DFT results

| formula | space group | case | theory | strain perpendicular to the (0001) plane [%] |
|---|---|---|---|---|
| cyclohexasulfur (sulfur) | - | +0.75% biaxial strain parallel to (0001) | HSE06+D3 | -0.588 |
| UFe3B2 | P6/mmm | +3% biaxial strain parallel to (0001) | r²SCAN | -1.713 |